crystal & space group & theory & formation energy [eV/atom] \\
\hline
V$_{3}$Te$_{2}$Se$_{2}$ & C2/m, #12 & DFT-r2SCAN & -0.82 \\
Rb$_{2}$AgHg & P2$_{1}$/m, #11 & DFT-r2SCAN & -0.10 \\